DFT results

NiCoPt₂Pd₂ (P2₁/m), 2:2 superlattice
functional: PET-OMat-S (machine-learned potential)
ΔEf: -0.1 eV per atom

ordered Cs₀.₅Rb₀.₅ZnSb (P3̄m1)
functional: PET-OMat-S (machine-learned potential)
ΔEf: -0.4 eV per atom

SnCoCuAg (Pmmm)
functional: HSE06
ΔEf: 0.3 eV per atom

ZnNiSc (Imma)
functional: PBEsol
ΔEf: -0.4 eV per atom

Co2Ir2Rh (P4/n), 2 + 2 superlattice
functional: PET-OMat-S (machine-learned potential)
ΔEf: 0.0 eV per atom

Ir₂YLaAs₂ (Imm2), 1:1 superlattice
functional: SCAN
remark: doubtful: it includes the strain energy of another functional's geometry
ΔEf: -1.2 eV per atom

PtSnZr₂ (C2/m), 2:2 superlattice
functional: r²SCAN
remark: doubtful: it includes the strain energy of another functional's geometry
ΔEf: -0.8 eV per atom

ZnHf₂ (I4/mmm)
functional: SCAN
remark: doubtful: it includes the strain energy of another functional's geometry
ΔEf: -0.2 eV per atom

GaPdNiBa (P2/m), 1:1 superlattice
functional: r²SCAN
ΔEf: -0.5 eV per atom

ordered YNiCuZn₀.₅Cd₀.₅ (Pm), 1:1 superlattice
functional: PBEsol
ΔEf: -0.3 eV per atom

InNi₄Sb (F4̄3m)
functional: MACE-MPA-0 (machine-learned potential)
ΔEf: 0.0 eV per atom

HoOH (F-43m)
functional: r²SCAN
ΔEf: -2.6 eV per atom

PdCoSi₂ (P2₁/m), 1:1 superlattice
functional: SCAN
remark: doubtful: it includes the strain energy of another functional's geometry
ΔEf: -0.5 eV per atom

ordered Cs₀.₅Rb₀.₅HTe (Pm), 1:1 superlattice
functional: r²SCAN
ΔEf: -0.7 eV per atom

Mo3W3Si2 (R-3), 2 + 2 superlattice
functional: r2SCAN+D3(BJ)-ATM+SOC
ΔEf: -0.2 eV per atom

WLaN₂ (P4/mmm)
functional: HSE06
ΔEf: -1.0 eV per atom

TlLiCl₄ (C2/m)
functional: r2SCAN+D3(BJ)
ΔEf: -1.3 eV per atom

La2FeRuGe2 (P-4m2), 1 + 1 superlattice
functional: r²SCAN
ΔEf: -0.5 eV per atom

LiSrP (P6̄m2)
functional: r²SCAN
ΔEf: -1.1 eV per atom

NiCoPtIr₃ (Pm), 1:1 superlattice
functional: PBEsol
ΔEf: 0.1 eV per atom

Ta5V5Cu2 (Pmma), 2 + 2 superlattice
functional: HSE06
ΔEf: 0.1 eV per atom

BaPdRuSi2 (I-4m2)
functional: PBEsol
ΔEf: -0.7 eV per atom

AlPdNi (P4/mbm), 1:1 superlattice
functional: vdW-DF-C09
remark: doubtful: it includes the strain energy of another functional's geometry
ΔEf: -0.4 eV per atom

AuCuBa₄As₂ (P4/nmm), 2:2 superlattice
functional: PBEsol
ΔEf: -0.7 eV per atom